Calculated properties

Formula & Space group & Theory & Result \\
\hline
TbCo2Ge2 & I4/mmm, No. 139 & DFT (r2SCAN) & average QTAIM charge of Tb 1.62 e; average QTAIM charge of Co -0.28 e; average QTAIM charge of Ge -0.53 e \\
AuZr2O2 & I4/mmm & DFT (r2SCAN) & average QTAIM charge of Au -1.33 e; average QTAIM charge of Zr 2.03 e; average QTAIM charge of O -1.37 e \\
MnFe6Si & Cmmm & DFT (r2SCAN) & average QTAIM charge of Mn 0.43 e; average QTAIM charge of Fe -0.02 e; average QTAIM charge of Si -0.32 e \\
Ca3In4Al2 & C2/m, No. 12 & DFT (r2SCAN) & average QTAIM charge of Ca 1.34 e; average QTAIM charge of In -1.04 e; average QTAIM charge of Al 0.07 e \\
Ag5In2Ga2 & C2/m & DFT (r2SCAN) & average QTAIM charge of Ag -0.19 e; average QTAIM charge of In 0.34 e; average QTAIM charge of Ga 0.15 e \\
BaSi2O2N2 & Pbcn, No. 60 & DFT (r2SCAN) & average QTAIM charge of Ba 1.62 e; average QTAIM charge of Si 3.23 e; average QTAIM charge of O -1.62 e; average QTAIM charge of N -2.41 e \\
La3Zn9Ga2 & Immm, No. 71 & DFT (r2SCAN) & average QTAIM charge of La 1.41 e; average QTAIM charge of Zn -0.38 e; average QTAIM charge of Ga -0.40 e \\
C14H10CoN8O2 & C2/m, No. 12 & r²SCAN+rVV10 & average QTAIM charge of Co 1.47 e; average QTAIM charge of C 0.62 e; average QTAIM charge of O -0.66 e; average QTAIM charge of N -1.26 e; average QTAIM charge of H 0.13 e \\
GaTi5S8 & C2/m, No. 12 & DFT (r2SCAN) & average QTAIM charge of Ga 0.68 e; average QTAIM charge of Ti 1.70 e; average QTAIM charge of S -1.15 e \\
Ba4AsS2Br & P2/m, No. 10 & r²SCAN+rVV10 & average QTAIM charge of Ba 1.41 e; average QTAIM charge of As -1.86 e; average QTAIM charge of S -1.48 e; average QTAIM charge of Br -0.83 e \\
C15H11IO2S & P-1, No. 2 & r²SCAN+rVV10 & average QTAIM charge of C 0.01 e; average QTAIM charge of H 0.07 e; average QTAIM charge of O -1.24 e; average QTAIM charge of S 1.38 e; average QTAIM charge of I 0.14 e \\
Ba3Al2Ge2 & Immm, No. 71 & DFT (r2SCAN) & average QTAIM charge of Ba 1.16 e; average QTAIM charge of Al 0.35 e; average QTAIM charge of Ge -2.09 e \\